Calculated properties

In experiments on TaSe2 (P-3m1), the density is 8.569 g/cm³ (1T). vdW-DF-cx predicts that 1T-TaSe2 (P-3m1) has a crystal density of 8.83 g/cm3, an E_compound − E_competing phases of 21 meV atom⁻¹ and a N(EF) of 0.50 per eV per atom.

r²SCAN gives AgZn3InS5 (C2221) an electronic contribution to the dielectric constant from r2SCAN of 5.91.

r²SCAN predicts that Pd5InAl2 (Cmmm) has an atomic volume of 15.2 A^3/atom.

r²SCAN gives V2SiO5 (Fddd) a total magnetic moment per atom of 0.00 μ_B/atom.

r²SCAN gives interstitial H in Cu7Si (Fm-3m) a binding energy of an extra hydrogen atom to the host lattice of -0.58 eV, a volume change on inserting one H atom of 3.1 Å3 and a Δμ_tot of the cell upon incorporation of a single H atom of 0.00 μ_B.

a hydrogen-like model (on r2SCAN+rVV10's band mass) predicts that an Ag interstitial in ordered AgInSe1.5S0.5 (C2) (remark: a hydrogen-like estimate) has a donor ionization energy of 0.01 eV and a depth of the deepest CTL from the closest band edge of 0.01 eV.

r²SCAN predicts that Hf4NiRh (F-43m) has a crystal density of 13.12 g/cm3, an E_compound − E_competing phases of -2 meV atom⁻¹, a cohesive energy Ec of 6.46 eV/atom and a N(EF) of 0.99 per eV per atom.

HSE06 gives LiAg7Ta4Nb4O24 (I4mm) a total magnetic moment per atom of 0.00 μ_B/atom.

the study of a defect in DD-RSH-CAM (with r2SCAN+rVV10's lattice and size correction) gives interstitial I in beta-GaSe (P63/mmc) a donor ionisation energy EC − ED calculated with DD-RSH-CAM of 0.75 eV and a DD-RSH-CAM depth of the defect's deepest level from the nearer band edge of 0.75 eV.

r²SCAN gives the (001) surface of raspite (PbWO4) (P21/c) a surface energy of 0.25 J m⁻².

r2SCAN+rVV10 predicts that Mg4SiS6 (Cc) has a crystal density of 2.27 g/cm3, an E_compound − E_competing phases of 56 meV atom⁻¹ and a cohesive energy Ec of 4.18 eV/atom.

r²SCAN predicts that the (0 0 1) surface of Ba2Si (dibarium silicide) (Pnma) (remark: on (001), N next to Ba, H to Ba and Si) has an Ea(NH3* dissociation, r2SCAN) of 0.41 eV, an E_ads(dissociated NH3, adjacent fragments, r2SCAN) of -1.38 eV and a transition-state (TS) energy for NH3 splitting at the r2SCAN level of -0.137 eV.

PBEsol predicts that CaTi3O (Cmcm) has an incompressibility of 72 GPa.

r²SCAN gives ZrIrAl (Amm2) a crystal density of 10.19 g/cm3, an E_compound − E_competing phases of 125 meV atom⁻¹, a cohesive energy Ec of 6.36 eV/atom and a N(EF) of 0.62 per eV per atom.

r²SCAN predicts that Fe5AlSi4 (P4/mmm) has an average energy of a set of vacancies of 1.30 eV.

r²SCAN predicts that NdNi2Ge2 (I4/mmm) has an incompressibility of 122 GPa.